Calculated properties

Within r2SCAN+rVV10, SiHMe3 adsorbed on a free sheet of graphene (coverage 0.77 per nm², intact) (remark: not checked against measurements) is found to have an E_ads (negative for stable adsorption) of -0.32 eV.

The reaction Ge2H6(g) → Ge2H5* + H* (dissociative adsorption) at two neighbouring rebonded atoms at a step's foot (bare Si and bare Si) on clean silicon (001) 2×1 surface with SB steps of the rebonded type (4.73 nm² cell) was studied in transition-state theory on rev-vdW-DF2//r2SCAN+rVV10 (remark: r2SCAN+rVV10 missed its lab check on barriers; the steps were kept buckled, though a level form with spins is lower in some methods), where its log rate (base 10, s⁻¹ per free site) with the gas at 1 Torr as the initial state, at 800 °C equals 4.1 and its log rate (base 10, s⁻¹ per free site) with the gas at 1 Torr as the initial state, at 1000 °C equals 3.7.

Within harmonic transition-state theory on optB88-vdW//rev-vdW-DF2, the loss of one H atom from adsorbed SiH(CH₃)₃ to the Ru(0001) surface, leaving Si(CH₃)₃* and H*, at a silicon precoverage of 11.8 atoms per nm² (1.02 nm² cell) (remark: the same calculation in rev-vdW-DF2 missed its lab check on clean surfaces' barriers; the surface itself rearranges; counts from the reactant's rearranged layer; may be too fast, as any rise to the separated fragments isn't counted) is found to have a common logarithm of the reaction probability per molecule striking the surface from the gas at 300 °C of -1.5.

Nickel in an interstitial position (Niᵢ) in sapphire (Al₂O₃) (charge 0, atom: Al with 5 O at 1.77 to 2.05 Å and 1 Ni at 2.15 Å, 2.2 Å from the defect) was studied in DFT-r2SCAN, where its QTAIM atomic charge of Al in the ground state equals 2.46 e and its change in Al Bader charge relative to the perfect crystal equals -0.06 e.